Computed values

4H-SiC, complex formed by chlorine on the carbon site and vanadium on the silicon site, 4H polytype, charge -1, spin 3/2, on the hexagonal site of C and the hexagonal site of Si, about Cs symmetry, nucleus: C with 4 Si at 1.87 to 1.89 Å, 3.3 Å from the atom with the most spin by r²SCAN on HSE06 geometries (remark: in a test radical the isotropic part was over 25% off the all-electron value) => isotropic ¹³C hyperfine coupling a 7.90 MHz, axial ¹³C hyperfine coupling b (A∥ = a + 2b) 1.16 MHz
cubic diamond (C), substitutional beryllium, charge 0, spin 1, about Cs symmetry, nucleus: C with 4 C at 1.54 Å, 4.45 Å from the atom with the most spin, mean of 2 alike by DFT-HSE06 => isotropic ¹³C hyperfine coupling a 4.25 MHz, axial ¹³C hyperfine coupling b (A∥ = a + 2b) 1.43 MHz, net spin on the atom (in its Voronoi cell) 0.019 electrons, net s spin on the atom (in its PAW sphere) 0.002 electrons, net p spin on the atom (in its PAW sphere) 0.013 electrons